r2SCAN+rVV10 gives the (010) face of Co5 Pt6 W1 (Cmmm) (5.7 Å film) a work function of 4.98 eV.